Computed values

Within r2SCAN+rVV10, the neutral nickel vacancy (V_Ni) (site 1 of 3) in RhNi3Ge4 (Pm) (32-atom supercell) is found to have a density of electronic states g(E) within roughly 0.4 eV on either side of the Fermi level of 0.319 states/eV per atom. A germanium dopant on an indium site (Ge_In) in Sc3InGaN5 (Imm2) (sublattice concentration 1/5) was studied in HSE06, where its calculated maximum gap around the Fermi energy equals 2.018 eV and its calculated energy gap between occupied and unoccupied states equals 0.000 eV.